Calculations on reacted SiCl4 (split into Cl2Si (on O) and 2 × Cl (on Ga)) on bare β-Ga2O3 (010) surface (adsorbate coverage of 0.73 per nm²) with r2SCAN on r2SCAN+rVV10 geometries (remark: the surface is metastable, as it has a lower form; other products may be lower) yield an adsorption-induced vacuum level shift ΔE_vac (relative to the surface without adsorbate) of 0.05 eV. Calculations on the adsorbed product of the step O-H* + AlMe2(OiPr) → O-AlMe(OiPr)* + CH4 on chlorinated (0001) surface of α-Al2O3 carrying 5.1 terminal (singly bonded) Cl and 5.1 bridging OH per nm² (adsorbate coverage of 0.73 per nm²) with r2SCAN on r2SCAN+rVV10 geometries (remark: the product may have lower forms) yield an adsorption-induced vacuum level shift ΔE_vac (relative to the surface without adsorbate) of -0.70 eV. Calculations on reacted Hf(NEtMe)4 (split into C9H24HfN3 (on Al and N) and C3H8N (on Al)) on clean AlN(10-10) (adsorbate coverage of 0.59 per nm²) with r2SCAN on r2SCAN+rVV10 geometries (remark: other products may be lower) yield an adsorption-induced vacuum level shift ΔE_vac (relative to the surface without adsorbate) of -0.97 eV. With r2SCAN on r2SCAN+rVV10 geometries, we obtain for reacted Br2 (split into 2 × Br (on Si)) on Si(100)(2×1) with 0.5 ML OH and 0.5 ML H paired on each dimer, with OH confined to one side of the row (adsorbate coverage of 0.85 per nm²) (remark: the surface is metastable, as it has a lower form; other products may be lower) an adsorption-induced vacuum level shift ΔE_vac (relative to the surface without adsorbate) of 0.38 eV.